First-principles data

formula, symmetry, case, method, remark, result
MgSc4Ir2, No. 166, -, optB86b-vdW, doubtful: it includes the strain energy of another functional's geometry, formation energy -0.66 eV per atom
Sr3Fe3Si2NbO14, No. 150, spins up-up-down, DD-RSH-CAM, -, net magnetic moment 0.22 μB per atom
NaUN4, No. 166, -, HSE06, -, density of states within about 0.2 eV of the Fermi level 0.462 states/eV per atom
Sr2MnNbO6, No. 225, -, r2SCAN, -, theoretical band gap 0.00 eV
C12H4F4Cl2O2, P-1, -, LDA, doubtful: it includes the strain energy of another functional's geometry, formation energy -0.44 eV per atom
Ta2Ir5RuGe4, No. 139, "+2.4% biaxial strain in the (001) plane, other dimensions held", PET-MAD-S 1.6 (machine-learned potential), -, "energy relative to the unstrained cell 25.22 meV/atom; mean in-plane stress, positive in tension 10.90 GPa"
Hf2V3N5, No. 187, -, PBEsol+DMFT, -, largest lasting moment of a d shell in the paramagnet 0.131 μB; largest instantaneous moment of a d shell 1.675 μB; mass enhancement of the quasiparticles 1.127
TiZr2C2, No. 71, +1% biaxial strain in the (001) plane, PET-OMat-S (machine-learned potential), -, volume 14.7 Å³ per atom
EuCo4P3, No. 123, +2% biaxial strain in the (001) plane, r2SCAN, -, volume 14.0 Å³ per atom
TiCo7, No. 187, -, SevenNet-0 (machine-learned potential), -, volume 11.3 Å³ per atom
ZnAg2SnS4, I222, -, AM05, -, formation energy -0.29 eV per atom
ordered Hg0.125Cd0.375Zn0.5Te, No. 160, +2.4% shear strain between [0001] and [1-100], r2SCAN, -, mean electron effective mass 0.08 electron masses